zirconium silicate (space group P-6m2) / SevenNet-l3i5+D3(BJ) (machine-learned potential) / formation energy -2.92 eV per atom; vs lab value: ZrSiO4 (phase not stated): formation enthalpy -2034.7 kJ/mol (298 K)
anticotunnite rubidium sulfide / rSCAN (remark: doubtful: it includes the strain energy of another functional's geometry) / formation energy -1.17 eV per atom; vs lab value: Rb2S (Fm-3m): formation enthalpy -361 kJ/mol (298 K)
orthorhombic ruthenium diboride / MS2 (remark: doubtful: it includes the strain energy of another functional's geometry) / formation energy -0.20 eV per atom
SrCl2 (space group Pnnm) / MS2 / formation energy -2.60 eV per atom; vs lab value: SrCl2 (Fm-3m): formation enthalpy -198.1 kcal/mol (single crystal, 298 K)
PbSnS3 (space group R3m) / rev-vdW-DF2 / formation energy -0.47 eV per atom
PtSnRb4Br12 (space group P-3m1) / DFT (PBE) / formation energy -1.21 eV per atom
TaW3S8 (space group Imm2) / rev-vdW-DF2 / formation energy -1.02 eV per atom
Sn2Zr2S5Se3 (space group Pm) / DFT (LDA) (remark: doubtful: it includes the strain energy of another functional's geometry) / formation energy -0.93 eV per atom
Ru2Ta2CN3 (space group C2/m) / DFT (r2SCAN) (remark: doubtful: it includes the strain energy of another functional's geometry) / formation energy -0.21 eV per atom
SnSi5Ge6 (space group C2) / AM05 / formation energy 0.04 eV per atom
Al5Ga2P2As5 (space group R3m) / DFT (PBE) / formation energy -0.48 eV per atom
Ta5Ti3C4 (space group P3m1) / DFT (PBEsol) (remark: doubtful: it includes the strain energy of another functional's geometry) / formation energy -0.55 eV per atom
NiCoMn2 (space group Pmmm) / DFT (PBE) / formation energy -0.04 eV per atom
TaSbSe5 (space group Cmcm) / DFT (PBE) (remark: doubtful: it includes the strain energy of another functional's geometry) / formation energy 0.04 eV per atom
NiCoSi4 (space group I41/amd) / DFT (PBE) (remark: doubtful: it includes the strain energy of another functional's geometry) / formation energy -0.42 eV per atom
ordered W0.375Mo0.625N (space group Pm) / DFT (PBEsol) (remark: doubtful: it includes the strain energy of another functional's geometry) / formation energy -0.56 eV per atom